Computed values

1. orthorhombic Y4AsTe3 (#65), N_{i}⁰, periodic cell with 32 atoms: LDA electronic DOS in a window of about ±0.4 eV centered on the Fermi energy 0.402 states/eV per atom
2. CoPdSi (P4/nmm), neutral Si vacancy, 24-atom cell: r²SCAN+rVV10 electronic DOS in a window of about ±0.4 eV centered on the Fermi energy 0.622 states/eV per atom, electron spin polarization in an energy window around EF -45.10 %, net spin magnetic moment per cell 7.774 μ_B, largest single-site spin moment (m_max) 1.614 μ_B
3. trigonal NbW3S6Se2 (#156): HSE06+D3(BJ) electronic DOS in a window of about ±0.4 eV centered on the Fermi energy 0.169 states/eV per atom
4. orthorhombic Co13Ni3 (#38), Co_{Ni}⁰ (next to 9 Co and 3 Ni), periodic cell with 32 atoms: r²SCAN electronic DOS in a window of about ±0.4 eV centered on the Fermi energy 0.789 states/eV per atom, electron spin polarization in an energy window around EF -67.27 %, net spin magnetic moment per cell 51.53 μ_B, largest single-site spin moment (m_max) 1.901 μ_B
5. Ba2AuCu3As4 (P-4m2), neutral As vacancy (site 2 of 3), 40-atom cell: r²SCAN-L electronic DOS in a window of about ±0.4 eV centered on the Fermi energy 0.384 states/eV per atom
6. tetragonal Zr2CoNi3Si4 (#115): GGA-PBEsol electronic DOS in a window of about ±0.4 eV centered on the Fermi energy 0.481 states/eV per atom, electron spin polarization in an energy window around EF 4.45 %, largest single-site spin moment (m_max) 0.348 μ_B
7. tetragonal YRh4Si2 (#136): r²SCAN electronic DOS in a window of about ±0.4 eV centered on the Fermi energy 0.597 states/eV per atom
8. monoclinic Ni6CuAl5 (#12): r²SCAN electronic DOS in a window of about ±0.4 eV centered on the Fermi energy 0.512 states/eV per atom
9. trigonal WMo2CrN4 (#156), C_{N} (site 5 of 8), dopant: C, 4.17%: r²SCAN+SOC (remark: doubtful: the average over energy may be far from the value at the Fermi level itself, and can even change the other way) electronic DOS in a window of about ±0.4 eV centered on the Fermi energy 0.444 states/eV per atom
10. monoclinic ordered Sn0.4Si0.1Ge0.5 (#8), Si_{Sn}⁰ (site 2 of 4), periodic cell with 30 atoms: optPBE-vdW electronic DOS in a window of about ±0.4 eV centered on the Fermi energy 0.093 states/eV per atom
11. hexagonal RuI3 (#193): LDA (remark: doubtful: the cell's symmetry or starting geometry may have kept it from a lower structure) electronic DOS in a window of about ±0.4 eV centered on the Fermi energy 0.904 states/eV per atom
12. BaIr2BP (I4mm), Ga substituting for B, 1 in 5: HSE electronic DOS in a window of about ±0.4 eV centered on the Fermi energy 0.201 states/eV per atom
13. orthorhombic Ni2SnAs (#59), Ge_{Sn}, 1 of 8 replaced: rVV10 electronic DOS in a window of about ±0.4 eV centered on the Fermi energy 0.524 states/eV per atom
14. rhombohedral Sc4IrNiCu2 (#166), Pt_{Ni}, 1 of 4 replaced: HSE electronic DOS in a window of about ±0.4 eV centered on the Fermi energy 0.518 states/eV per atom
15. cubic La4Pt3Au (#221): GGA-PBEsol electronic DOS in a window of about ±0.4 eV centered on the Fermi energy 0.487 states/eV per atom
16. orthorhombic Ti4ZnN2 (#63), V_{N}⁰, periodic cell with 42 atoms: GGA-PBEsol electronic DOS in a window of about ±0.4 eV centered on the Fermi energy 0.519 states/eV per atom